- gamma-copper(I) iodide (space group F-43m, #216), (1 1 0) face: RPBE (remark: relaxed again to a volume 9% larger than its try's) adsorption energy of CO by RPBE -0.60 eV
- Nb$_3$AlC (space group Cmcm, #63), (0 1 0) face: RPBE adsorption energy of CO by RPBE -2.40 eV
- Ta$_2$NbOs (space group Fm-3m, #225), (1 1 0) face: RPBE adsorption energy of CO by RPBE -2.08 eV
- AgSbTe2 (space group P4/mmm), (100) surface: RPBE adsorption energy of CO by RPBE -0.02 eV